{"compound": "aluminum antimonide (AlSb)", "system": "B_Sb, q = -2", "method": "PBEsol (partly with r2SCAN force constants) + T-matrix", "remark": "not checked against measurements; the defect's scattering is probably a little low; a weak resonance can come from the cell's size", "resonance frequency for phonon scattering [THz]": 2.9}
{"compound": "magnesia (MgO)", "system": "Fe_Mg, +1 charge state with 5 unpaired e⁻", "method": "HSE06 (partly with r2SCAN force constants) + T-matrix", "remark": "not checked against measurements; the defect's scattering is probably a little low; a weak resonance can come from the cell's size; leaves out scattering by the defect's spin or reorientation", "resonance frequency for phonon scattering [THz]": 6.0}